First-principles data

DFT-HSE06 predicts that a Pt_Ga center in zincblende GaP (charge +1, spin 1, about Cs symmetry, nucleus: P with 4 Ga at 2.36 to 2.37 Å, 5.93 Å from the atom with the most spin, mean of 3 alike) (remark: the ground state is unsure; the isotropic part lacks core polarization) has a ³¹P Fermi contact hyperfine constant of 20.3 MHz and a b(³¹P) (A∥ = a + 2b) of 4.73 MHz.